{"compound": "MgTi3Se6", "space_group": "P21/m, no. 11", "method": "r²SCAN+rVV10", "magnetic moment [μB/atom]": 0.20}